[r2SCAN+D4] triclinic Ti(SCN)2Cl2 (space group P-1, #2): volume per atom = 22 Å3/atom